We ran PET-OMat-S (machine-learned potential) on Cu2CoSnTe4 (C2) and found that its formation energy per atom is -0.08 eV per atom.
We ran PBE on Ba2RuNbO6 (P4/mmm) (under 1.5 GPa pressure) and found that its mean atomic volume is 13.7 Å3/atom.